When a Cl atom (in Cl2HHfS; bonded to Hf; one of 2 alike) of the adsorbed product of the step O-HfCl3* + H2S → O-HfCl2(SH)* + HCl (earlier: HfCl4 binds at O-H and loses Cl as HCl) on low-cristobalite SiO₂ (101) facet terminated by single silanols at 4.9/nm² (coverage 0.61 × 10¹⁴ cm⁻²) is calculated with r2SCAN ΔSCF on r2SCAN+rVV10 geometries (remark: not checked against measurements; the product may have lower forms), the chemical shift ΔEb of the chlorine 2p3/2 binding energy relative to chlorine bonded to hafnium in HfCl₄ vapour is -1.51 eV, the Cl 2p3/2 XPS shift due to initial-state effects, relative to Hf-bound Cl in HfCl₄ vapor is -0.87 eV and the Cl 2p3/2 core-level shift minus its initial-state part, relative to Cl bonded to Hf in gas-phase HfCl₄ is -0.64 eV.